Computed values

an optimally tuned hybrid (PBE-based, with a spin-orbit correction) predicts that monoclinic aluminum orthoarsenate (space group P2/c, #13) has a theoretical excess of the least direct gap over the band gap, by the optimally tuned hybrid of 0.00 eV. HSE06 hybrid DFT gives orthorhombic CdZnTeS (space group Pca21, #29) an energy of formation of -0.7 eV per atom. r2SCAN+rVV10 predicts that rhombohedral SiSF8 (space group R3m, #160) has an energy of formation of -2.5 eV per atom. HSE06, of the electrons alone, at long wavelengths gives Ba4Mg2B3C9O15N9 (space group R3) a birefringence of 0.256 and a refractive index of 1.747. r2SCAN+rVV10 gives hexagonal hafnium(IV) carbide (space group P63/mmc, #194) a net moment of 0.0 μB per atom. Boltzmann equation in r2SCAN+rVV10 predicts that PbPtS3 (space group Pnma) (temperature: 300) has a mean lattice thermal conductivity at 300 K by the Boltzmann equation in r2SCAN of 3.75 W/(m K), a lattice thermal conductivity in its worst direction at 300 K by the Boltzmann equation in r2SCAN of 1.25 W/(m K), a ratio of the best direction's lattice thermal conductivity to the worst's at 300 K by the Boltzmann equation in r2SCAN of 6.61, a mean width of the phonons, as a share of their frequency, at 300 K by the Boltzmann equation in r2SCAN of 1.40 % and a share of the lattice thermal conductivity that is tunnelling between modes at 300 K by the Boltzmann equation in r2SCAN of 3.00 %. DFT (PBEsol) gives Sc2AsSe (space group R-3m) a resistivity at 300 K of 18 μΩ cm. r2SCAN meta-GGA gives the (100) surface plane of tetragonal calcium silver aluminum silicide (CaAg4Al8Si) (space group P4mm, #99) a surface energy of 1.1 J/m². DFT (PBEsol) predicts that trigonal beryllium silicide (Be5Si3) (space group P3m1, #156) has a density of 2.06 g/cm³, an energy above competing phases of 325 meV/atom and a states at Fermi level of 0.26 per eV per atom. r2SCAN meta-GGA gives hexagonal ScHSe (space group P-6m2, #187) a volume of 14 Å³ per atom. AMSET without the carriers' screening of phonons (r2SCAN's bands fitted to HSE06's, with spin-orbit coupling) gives orthorhombic cesium niobium indium phosphide (Cs4NbInP4) (space group P21212, #18) (temperature: 900, bands: hse06, carriers: holes, doping: 19) a Seebeck coefficient with 10¹⁹ holes per cm³ at 900 K by AMSET of 482 μV/K, a peak power factor with holes at 900 K by AMSET of 1.4 μW/(cm K²), a peak power factor with holes at 900 K by AMSET along the best axis of 3.2 μW/(cm K²), a ratio of the best axis's peak power factor with holes at 900 K by AMSET to the worst axis's at that doping of 7.6 and a peak figure of merit with holes at 900 K for an assumed lattice of 0.12. HSE06 hybrid DFT predicts that tetragonal barium ruthenium hydride (BaRu2H6) (space group P41212, #92) has a theoretical band gap of 1.9 eV. r2SCAN meta-GGA gives orthorhombic BONH2 (space group P212121, #19) a theoretical band gap of 6.7 eV. r2SCAN meta-GGA gives Ti2NbB6 (space group P6/mmm) a density of 5.34 g/cm³, an energy above competing phases of -6 meV/atom, a cohesive energy of 6.87 eV/atom and a states at Fermi level of 0.22 per eV per atom. r2SCAN meta-GGA predicts that monoclinic hafnium titanium niobium nitride (Hf3Ti2NbN6) (space group C2/m, #12) has a shear modulus of 158 GPa and a Young's modulus of 399 GPa. r2SCAN meta-GGA gives CaPbS2 (space group I41/amd) a shear modulus of 35 GPa and a Young's modulus of 87 GPa. r2SCANh gives monoclinic dilithium tungstate (space group C2, #5) (remark: without LO-TO splitting) a top optical phonon of 869 cm⁻¹. r2SCAN meta-GGA gives tetragonal yttrium aluminum germanide (Y2AlGe2) (space group P4/mbm, #127) a density of 5.51 g/cm³, an energy above competing phases of 24 meV/atom, a cohesive energy of 4.72 eV/atom and a states at Fermi level of 0.38 per eV per atom. strained cells' levels (r2SCAN, without spin-orbit coupling) gives tetragonal AlPTe4 (space group P-42c, #112) (temperature: 900, bands: hse06, carriers: electrons, doping: 19) an electrons' deformation potential of 2.6 eV. DFT (PBEsol) predicts that tetragonal tantalum nickel carbide (Ta4NiC4) (space group I4/m, #87) has a net moment of 0.0 μB per atom. r2SCAN's bands fitted to HSE06's (with spin-orbit coupling) gives InSbTe (space group Pnma) (temperature: 600, bands: hse06, carriers: electrons, doping: 19) a band gap of the bands used, in HSE06 with spin-orbit coupling of 0.95 eV. r2SCAN meta-GGA predicts that rhombohedral vanadium molybdenum carbide (VMo2C2) (space group R-3m, #166) has a net moment of 0.0 μB per atom. r2SCAN meta-GGA gives hexagonal Y3O2NS (space group P63mc, #186) a theoretical least direct gap of 2.59 eV. r2SCAN+rVV10 predicts that cubic barium silver phosphide (Ba2AgP) (space group Fm-3m, #225) has a density of 5.64 g/cm³, an energy above competing phases of 97 meV/atom and a cohesive energy of 3.58 eV/atom. phonons alone in r2SCAN, at 300 K gives tetragonal Li2PdAg2 intermetallic (space group I4/mmm, #139) a mean free path of electrons at 300 K in r2SCAN of 22.7 nm. r2SCAN meta-GGA gives cubic barium palladium antimonide (Ba4Pd6Sb17) (space group I-43m, #217) a density of 6.44 g/cm³, an energy above competing phases of 270 meV/atom, a cohesive energy of 3.17 eV/atom and a states at Fermi level of 0.58 per eV per atom. r2SCAN meta-GGA predicts that the (0001) hexagonal KNb3C2S2 surface (space group P63/mmc, #194) has a work function of 2.5 eV. r2SCAN meta-GGA gives the (103) surface plane of tetragonal tantalum beryllium boride (TaBeB) (space group I41md, #109) a surface energy of 3.7 J/m². HSE06 hybrid DFT gives orthorhombic LiGaWMo2O8 (space group Cmc21, #36) a theoretical least direct gap of 3.02 eV, a theoretical band gap with spin-orbit coupling of 2.95 eV, a density of 6.94 g/cm³ and an energy above competing phases of -11 meV/atom. r2SCAN meta-GGA predicts that monoclinic barium hafnium titanium oxide (Ba6Hf5TiO18) (space group C2/m, #12) (remark: without LO-TO splitting) has a top optical phonon of 803 cm⁻¹. r2SCAN+rVV10 gives the (210) cubic Ba2SnSbO6 surface (space group Fm-3m, #225) a surface energy of 0.8 J/m². r2SCAN+rVV10 gives Bi2SnTe4 (space group R-3m) a volume of 34 Å³ per atom.